Calculations on interstitial Cl in Al3Lu (Pm-3m) with LAK + defect scattering theory (remark: not checked against measurements; a host atom left its site as it relaxed) yield a Δρ0/c in the dilute limit of 34.5 μΩ cm per at.%.